First-principles data

scalar-relativistic PBE0 predicts that a neutral La atom interacting with a neutral Pb atom in vacuum (lowest electronic state found, relative to the separate atoms) (remark: not checked against measurements; lacks spin-orbit coupling, which matters here) has an interaction energy (2 Å apart) of 6.903 eV, an interaction energy (2.2 Å apart) of 1.838 eV, an interaction energy (2.4 Å apart) of -0.634 eV and an interaction energy (2.6 Å apart) of -1.614 eV.